First-principles data

* clean Cu(111) surface after addition of 1.5 O/nm², recoil ejection of Cu from the surface, outward kick perpendicular to the surface on the Cu atom (9 Cu-Cu plus 1 Cu-O surface bonds, 1.09 Å below the top atom), 0.66 nm² supercell at 0 K, one trajectory after 6.243 eV recoil: r2SCAN molecular dynamics local magnetic moment in the atomic spheres of the Cu at 114.45 fs 0.00 μ_B, local magnetic moment in the atomic spheres of the Cu at 156.45 fs 0.26 μ_B